DFT results

P substituting for Al at the Σ3 (112)[1-10] symmetric tilt grain boundary in CsCl-type RhAl, one solute atom per 0.87 nm²; RPBE (remark: not checked against measurements); minimum segregation energy over all sites, relative to a substitutional site in bulk RhAl (negative if bound): -0.86 eV